Computed values

- IrCs4S4 (C2/m): HSE06 (remark: not the ground state) maximum spin magnetic moment on a single atom 1.468 μB
- Pd2Ni2Fe7Mn3 (P4mm): r2SCAN (remark: doubtful: the result may owe much to the strain of another method's geometry) maximum spin magnetic moment on a single atom 3.172 μB